First-principles data

Within r2SCAN molecular dynamics, the recoil ejection of HfF from the surface of rearranged form of amorphous HfO2 with F (kick along the outward normal to the group HfF as a whole, which has 2 Hf-O and 3 Hf-F bonds to the surface and whose Hf lies 1.90 Å below the highest atom, 1.19 nm² cell at 0 K, one trajectory after a recoil of 17.19 eV, the departing fragment being the kicked atoms with any ligands that hung on them, less any that have broken away) (remark: a learned potential made the glass) is found to have a surface-normal kinetic energy of the escaping fragment at 14.19 fs of 15.25 eV, a surface-normal kinetic energy of the escaping fragment at 26.34 fs of 12.01 eV, a surface-normal kinetic energy of the escaping fragment at 42.59 fs of 7.62 eV, a surface-normal kinetic energy of the escaping fragment at 65.9 fs of 3.90 eV, a surface-normal kinetic energy of the escaping fragment at 94.03 fs of 1.93 eV and a surface-normal kinetic energy of the escaping fragment at 129.9 fs of 1.97 eV.